According to HSE06 on r²SCAN geometries, an In atom (bonded to 6 O; 3.87 Å from the defect) at an O vacancy holding one H (charge -1; as H on metal; the missing O was bonded to 4 In; nearest metals In at 1.9 Å, In at 1.9 Å, In at 2.2 Å, In at 2.7 Å and In at 3.9 Å) in amorphous mixed oxide of indium, gallium and zinc in the atomic proportions 4:1:1 (remark: such values missed their lab check, which had only other elements; a learned potential made the glass; it may ionize in a larger cell; metals trap two of the electrons, and in HSE06 such forms are almost never as stable as charge +1) has a ¹¹⁵In quadrupole coupling C_Q (eQV_zz/h) of -202 MHz.